With PBE+D3(BJ), we obtain for In2Al3P2As3 in R3m a hole mass (harmonic mean over directions) of 0.249 m_e.
Calculations on Cu at the Ag position (CuAg) (next to 12 Ag) in Ag3Al4 in I4/mmm, no. 139 (1 of 15 replaced) with PBEsol yield a substitution energy of 0.38 eV.
With PBE, we obtain for the BiPd(11-20) surface in P63/mmc, no. 194 (6.5 Å thin film) a mean distance to the nearest neighbour of 2.803 Å, a distance between the film's outermost nuclei of 4.265 Å and a shortest distance between two atoms of 2.768 Å.
Calculations on the (001) surface of Ag2CO3 in P21/m (14.8 Å film) with HSE06@PBE yield an electron affinity of 5.27 eV.
With PBEsol, we obtain for a 2D slab of B6C3SeS2 (remark: doubtful) an electron affinity of 3.69 eV.
Calculations on Si at the P position (SiP) (site 1 of 3) in Ga3Al3P5As in Pmm2, no. 25 (1 of 10 replaced) with revPBE+D3(BJ) (remark: doubtful) yield a net spin moment of the cell of 0.436 μB and a largest spin moment on one atom of 0.128 μB.
With PBE, we obtain for Cl at the C position (ClC) in TiNbCN in R3m, no. 160 (with 25% chlorine) a density of states within about 0.4 eV of the Fermi level of 0.436 states/eV per atom.
With HSE06@PBE, we obtain for the (11-20) surface of Ca2SbCl in P3m1 (9.2 Å film) an electron affinity of 2.47 eV.
Calculations on ordered Si0.5Ge0.5O2 in Cmmm, no. 65 with PBE yield a lattice constant a of 6.144 Å, a lattice constant b of 6.207 Å, a lattice constant c of 2.809 Å, a density of 5.106 g/cm³, a mean distance to the nearest neighbour of 1.829 Å and a shortest distance between two atoms of 1.815 Å.
Calculations on the Fe2CoAl(110) surface in P4/mmm, no. 123 (7.7 Å thin film) with EAM (force field) yield a surface energy of 1.56 J/m2.
With PBE, we obtain for the ZnBi(001) surface in Pbca, no. 61 (4.1 Å thin film) a surface energy of 0.28 J/m2.
With r²SCAN+rVV10, we obtain for the VWSi4(100) surface in Cmmm, no. 65 (11.2 Å thin film) a density of states within about 0.2 eV of the Fermi level of 0.595 states/eV per atom.
With SevenNet-0 (machine-learned potential), we obtain for the GdGaO3(001) surface in C2/m, no. 12 (5.8 Å thin film) a surface energy of 1.26 J/m2.
With revPBE, we obtain for a neutral O vacancy (VO) (site 2 of 8) in ordered Hf0.75Zr0.25O2 in P1, no. 1 (cell size N_atoms = 24) a theoretical widest gap near the Fermi level of 2.537 eV and a theoretical gap between filled and empty levels of 1.117 eV.
With LDA, we obtain for a 2D slab of SnPtS2Se2 in C2/m, no. 12 (2 monolayers) a hole mass (harmonic mean over directions) of 0.346 m_e.
With PBE, we obtain for In2ScAlN4 in P2/m, no. 10 a mean electron effective mass of 0.14 m_e.
With LDA, we obtain for a (010)-oriented surface of sinoite (Si2N2O) (11.0 Å thin film) an electron affinity of 3.79 eV.
With LDA, we obtain for Na2NbSbO6 in R3, no. 146 a transverse speed of sound in a polycrystal of 2.957 km/s and an elastic Debye temperature of 421.8 K.
With PBE, we obtain for the AgReO4 scheelite(001) surface (5.8 Å thin film) an ionization energy of 7.47 eV.
With r²SCAN+D3(BJ), we obtain for Pb at the Al position (PbAl) in Al2GaB3N3P3 in P-62m, no. 189 (1 of 6 replaced) (remark: doubtful: it includes the strain energy of another functional's geometry) a substitution energy of 4.66 eV.
Calculations on SnPtS4 in Imma with SevenNet-0 (machine-learned potential) yield a formation energy of -0.33 eV/atom.
With SevenNet-0 (machine-learned potential), we obtain for the rhombohedral perovskite LaAlO3(11-20) surface (8.0 Å thin film) a surface energy of 1.18 J/m2.
Calculations on a 2D slab of MgGeBr6 with revPBE yield an ionization energy of 7.05 eV.
With PBE, we obtain for neutral Ti on the Nb site (TiNb) in TiNbC2 in R-3m, no. 166 (cell size N_atoms = 28) a density of states within about 0.4 eV of the Fermi level of 0.304 states/eV per atom.
With PBE, we obtain for ZrRuNiSi2 in I-4m2, no. 119 (remark: without LO-TO splitting) a highest zone-center phonon frequency of 508 cm-1.
Calculations on the ordered CaSe0.5Te0.5(11-20) surface in R3m, no. 160 (7.1 Å thin film) with HSE06@PBE yield a theoretical band gap of 3.02 eV.
Calculations on TiTa3Al2C2 in P3m1, no. 156 with WC yield a density of states within about 0.4 eV of the Fermi level of 0.333 states/eV per atom.
With rigid-ion Morse (force field), we obtain for Ti2SnGeO8 in P-1, no. 2 a bulk modulus of 237 GPa.
Calculations on a (11-20)-cut slab of NiAs (around 7 angstroms thick, outermost nickel swapped out for manganese) with PBE yield a mean distance to the nearest neighbour of 2.417 Å, a height between the outermost atoms of 5.681 Å and a distance from a replaced site to the nearest atom of the rest of the film of 2.403 Å.
In the lab, SiO2 (amorphous, fused silica) shows a mean surface energy of 0.3 J/m² (approximate, solid-vapour). With PBEsol, we obtain for a (110)-oriented surface of orthorhombic tridymite (SiO2) in C2221, no. 20 (13.2 Å thin film) (remark: doubtful: it includes the strain energy of another functional's geometry) a surface energy of 1.84 J/m2.
Calculations on the CaCuP(11-20) surface in P63/mmc, no. 194 (8.0 Å thin film) with r2SCAN yield an electron affinity of 2.69 eV.
Calculations on ordered In0.625Ga0.375Te in C2, no. 5 with PET-OMat-S (machine-learned potential) yield a formation energy of -0.29 eV/atom.